Calculated properties

* hexagonal close-packed Zn, +2.4% isotropic strain within the (0001) plane: GGA-PBE (remark: doubtful: the average over energy may be far from the value at the Fermi level itself, and can even change the other way) electronic density of states near the Fermi level (within about 0.2 eV) 0.205 states/eV per atom